{"compound": "w-aluminum nitride", "system": "defect pair of a Ga dopant on an Al site and interstitial H, charge 0, spin 1/2, about Cs symmetry, nucleus: Al with 4 N at 1.88 to 1.90 Å, 3.97 Å from the atom with the most spin", "method": "DD-PBE0 on HSE06 geometries", "remark": "this charge is never the stable one", "quadrupole coupling eQVzz/h of ²⁷Al [MHz]": 1.81, "net spin on the atom (in its Voronoi cell) [electrons]": 0.011}
{"compound": "sapphire (aluminum oxide)", "system": "defect pair of an Y dopant on an Al site and an Y dopant on an Al site, charge +1, spin 1/2, about C1 symmetry, nucleus: Al with 6 O at 1.82 to 2.01 Å, 2.01 Å from the atom with the most spin", "method": "PBEsol on HSE06 geometries", "quadrupole coupling eQVzz/h of ²⁷Al [MHz]": 5.58, "net spin on the atom (in its Voronoi cell) [electrons]": 0.002}